| compound | symmetry | method | result |
|---|---|---|---|
| ScVB4 | P6/mmm, No. 191 | r²SCAN | shear modulus 247 GPa; Young's modulus 551 GPa |
| Sr3PbSeS3 | P4/nmm, No. 129 | r²SCAN+rVV10 | volume 27.7 Å³/atom |
| HfBeB | P-6m2 | r²SCAN | shear modulus 176 GPa; Young's modulus 403 GPa |
| ZrGeSi (041) surface | Cmcm, No. 63 | r²SCAN | surface energy 1.43 J/m2 |